Computed values

In2GaTeSe2 (space group Cm); PET-OMat-S+D3(BJ) (machine-learned potential); lowest optical phonon frequency at Γ (imaginary shown as negative): 36.02 1/cm
γ''-NbNi$_3$ (space group I4/mmm, #139); DFT (r2SCAN); DOS within ~0.2 eV of E$_F$: 0.390 states/eV per atom; mean Fermi velocity ⟨v$_F$⟩: 4.265 10⁵ m/s
tetragonal AgGaGeSe$_4$ (space group I$\bar{4}$, #82); GAM; formation energy from the elements: -0.4 eV/atom
rhombohedral Nb$_2$IrCo (space group R$\bar{3}$m, #166); vdW-DF; DOS within ~0.4 eV of E$_F$: 1.492 states/eV per atom; largest local spin magnetic moment μ$_{spin}$: 1.156 μ_B
W2SnTe4Se2 (space group P3m1); DFT (LDA); DOS within ~0.2 eV of E$_F$: 0.193 states/eV per atom
monoclinic LaY$_2$Co$_4$Pb$_2$ (space group C2/m, #12), keeping the LaY$_2$Co$_4$Ga$_2$ lattice; DFT (r2SCAN); average distance from each atom to its closest neighbor: 2.523 Å; mean Pb-site bond distance (CN = 5): 2.538 Å
tetragonal LaCoPtSi$_2$ (space group P4/nmm, #129); DFT (r2SCAN); ρ: 8.644 g/cm^3; average distance from each atom to its closest neighbor: 2.549 Å; cell length a: 4.211 Å; lattice constant c: 9.728 Å; mean Co-site bond distance (CN = 4): 2.353 Å
tetragonal BeCu$_2$HfTe$_4$ (space group I$\bar{4}$, #82); DFT (r2SCAN); formation energy from the elements: -0.4 eV/atom
UPt4Sn (space group F-43m); MACE-MPA-0 (machine-learned potential); G$_{Hill}$: 48.53 GPa; Young's modulus (Voigt–Reuss–Hill average): 133.4 GPa; single-crystal elastic constant C11: 224.3 GPa; single-crystal elastic constant C12: 153.1 GPa; single-crystal elastic constant C44: 59.72 GPa; Poisson's ratio ν$_H$ in the Hill approximation: 0.374
Ga2Ge3S3Te3 (space group R3m); MACE-MPA-0 (machine-learned potential) (remark: doubtful: it includes the strain energy of another functional's geometry); formation energy from the elements: -0.2 eV/atom
tetragonal Mn$_5$Pt$_4$Au (space group P4/mmm, #123), FM; BLYP; DOS within ~0.4 eV of E$_F$: 0.633 states/eV per atom; spin polarization near E$_F$: -40.00 %; largest local spin magnetic moment μ$_{spin}$: 3.827 μ_B
monoclinic Na$_4$GaCl$_5$ (space group C2/m, #12), under biaxial strain of +1% in the (001) plane; SevenNet-l3i5 (machine-learned potential); cell volume per atom: 25 Å³/atom
tetragonal Fe$_3$TlCd$_2$ (space group P4/mmm, #123); DFT (LDA); orbital moment of the most magnetic element: 0.088 μ_B; Poisson's ratio ν$_H$ in the Hill approximation: 0.353; aggregate compressional wave velocity V$_P$: 4.003 km s⁻¹; S-wave velocity of the polycrystalline material: 1.910 km s⁻¹; elastic Debye temperature θ$_D$: 258.3 K
cubic Ba$_2$MnMoO$_6$ (space group Fm$\bar{3}$m, #225); LDA+U (remark: doubtful: the result may owe much to the strain of another method's geometry); net magnetic moment μ: 0.5 μ_B/atom
monoclinic Pb$_2$LaBiO$_6$ (space group C2/m, #12); SOGGA; harmonic average of the effective mass of holes over crystal directions: 1.242 m0; G$_{Hill}$: 38.07 GPa; Young's modulus (Voigt–Reuss–Hill average): 99.43 GPa; Poisson's ratio ν$_H$ in the Hill approximation: 0.306; aggregate compressional wave velocity V$_P$: 3.923 km s⁻¹
cubic PbSrBiSbO$_6$ (space group F$\bar{4}$3m, #216); hybrid DFT (HSE06); computed VBM–CBM gap: 2.2 eV
NbSI2 (space group C2), on the lattice of NbSBr2; rev-vdW-DF2; computed VBM–CBM gap: 0.5 eV
tetragonal Ru$_3$Ir$_2$NiAl$_2$ (space group P4/mmm, #123); PET-OMat-S (machine-learned potential); lowest optical phonon frequency at Γ (imaginary shown as negative): 78.33 1/cm
hexagonal VTe$_2$ (space group P6$_3$mc, #186), under biaxial strain of +2.25% in the (0001) plane; hybrid DFT (HSE06); net magnetic moment μ: 0.5 μ_B/atom
BaSrO2 (space group P-6m2); HSE06@PBE; computed VBM–CBM gap: 4.3 eV
RaVF6 (space group R-3m); hybrid DFT (HSE06); largest local spin magnetic moment μ$_{spin}$: 0.955 μ_B
trigonal Ti$_3$Si$_5$C$_8$ (space group P3m1, #156); PET-OMAD-S (machine-learned potential); G$_{Hill}$: 93.33 GPa; Young's modulus (Voigt–Reuss–Hill average): 240.1 GPa; single-crystal elastic constant C11: 356.0 GPa; single-crystal elastic constant C12: 110.1 GPa; single-crystal elastic constant C13: 94.31 GPa; single-crystal elastic constant C33: 373.8 GPa
orthorhombic CeRuCo (space group Imma, #74); DFT (PBEsol); ρ: 10.55 g/cm^3; average distance from each atom to its closest neighbor: 2.606 Å; cell parameter along the b axis: 5.339 Å; lattice constant c: 7.495 Å; mean Co-site bond distance (CN = 6): 2.511 Å
monoclinic Mg$_3$LuSc$_2$N$_3$O$_3$ (space group C2/m, #12); DFT (r2SCAN); K$_0$: 181 GPa
2H-YCuO2 (space group P63/mmc), -1.2% biaxial strain in the (10-10) plane; DFT (PBEsol); cell volume per atom: 15 Å³/atom
orthorhombic Mn$_2$Li$_3$Au$_3$ (space group Pmmm, #47); DFT (PBEsol) (remark: not the ground state); computed VBM–CBM gap: 0.0 eV
FeV2InN (space group P4/mmm), on the lattice of FeCo2InN; DFT (LDA); DOS within ~0.2 eV of E$_F$: 0.854 states/eV per atom; spin polarization near E$_F$: -16.22 %; largest local spin magnetic moment μ$_{spin}$: 1.625 μ_B
Cs2La2TeSe3 (space group P3m1), +2% biaxial strain in the (11-20) plane; hybrid DFT (HSE06) (remark: doubtful); average electron effective mass: 0.55 m0
rhombohedral Zr$_2$V$_3$Cr (space group R$\bar{3}$m, #166); OFR2 (remark: doubtful: it includes the strain energy of another functional's geometry); formation energy from the elements: 0.0 eV/atom
rhombohedral Cs$_3$MoO$_3$H$_3$ (space group R3, #146), under uniaxial strain of +1% in the [1$\bar{1}$00] direction; WC; computed VBM–CBM gap: 2.8 eV
Ni5AgSe (space group P4/mmm); DFT (r2SCAN); formation energy from the elements: 0.1 eV/atom
orthorhombic BeSiN2 (space group Pna21), -1.5% biaxial strain in the (010) plane; DD-r²SCANH; computed VBM–CBM gap: 7.4 eV